According to r²SCAN, a dilute P solute in Zr2GaN (space group P63/mmc) has a heat of solution of phosphorus on the nitrogen sublattice of -1.18 eV, an E_sol(P_N) at the solubility limit of 1.36 eV and a volume change per P atom substituting for N of 13.9 Å3.
At the r²SCAN level, a dilute P solute in Hf2BN (space group Cmcm) shows a heat of solution of phosphorus on the nitrogen sublattice of -1.03 eV, an E_sol(P_N) at the solubility limit of 2.04 eV and a volume change per P atom substituting for N of 13.4 Å3.
At the r²SCAN level, a dilute P solute in Hf11N12 (space group P-1) shows a heat of solution of phosphorus on the nitrogen sublattice of 1.17 eV, an E_sol(P_N) at the solubility limit of 1.97 eV and a volume change per P atom substituting for N of 10.0 Å3.
According to r²SCAN, a dilute P solute in Hf2AlN MAX phase (space group P63/mmc) has a heat of solution of phosphorus on the nitrogen sublattice of -0.75 eV, an E_sol(P_N) at the solubility limit of 1.88 eV and a volume change per P atom substituting for N of 13.0 Å3.